Simulation summary

At the r2SCAN+rVV10//rev-vdW-DF2 level, the reaction BCl3* → BCl2* + Cl* on Rh(211) (remark: the same calculation in rev-vdW-DF2 missed its lab check; the slab's lower magnetic state isn't used) shows an activation energy from the adsorbed reactant of 0.05 eV and an apparent activation energy relative to the gas-phase reactant of -2.11 eV. According to PBEsol ΔSCF on HSE06 geometries, the mean line of the regular As atoms inside the Al0.25Ga0.75As in a stack of epitaxial Al0.25Ga0.75As constrained to the in-plane lattice of its GaAs(001) substrate (remark: one small model of the interface; the alloy is an ordered stand-in; includes this model's interface dipole) has an As 3d core-electron binding energy shift (ΔCEBE) from gas-phase AsH3 (vacuum-level reference) to the solid (GaAs VBM reference) of -7.98 eV.